Calculated properties

O vacancy with added H near the amorphous ZrO2/amorphous Al2O3 interface (1.9 Å deep in a-Al2O3, measured from interface 1) was studied in TASK (remark: one site in one model; a metastable level in HSE06; the passivant doesn't stay bonded at the defect; includes a wider rearrangement of the stack; the same calculation in HSE06 missed its lab check), where its transition level above valence band of amorphous ZrO2 (+3/+2) equals 4.05 eV.